Task: estimate the r²SCAN-L result for Ir₃NiSi₂ (space group I-42d) (remark: doubtful: it includes the strain energy of another functional's geometry).
Answer: E − E(P-4m2 ordering) -3.117 meV atom⁻¹

Task: estimate the DFT-PBEsol result for Ga₄NPAs₂ (space group C2).
Answer: E − E(P-4m2 ordering) -3.717 meV atom⁻¹